Simulation summary

Compound  Case  Method  Remark  CQ(¹¹⁵In) [MHz]  Spin density integrated over the atom's Voronoi cell [electrons]
cubic In₂O₃  Hf_In–Zn_In pair, charge +1, spin 1/2, on the In site with 6 O at a mean 2.19 Å and the In site with 6 O at a mean 2.19 Å, about C1 symmetry, nucleus: In with 6 O at 2.12 to 2.26 Å, 2.26 Å from the atom with the most spin  PBEsol on HSE06 geometries  a lower, rearranged state exists  147  -0.002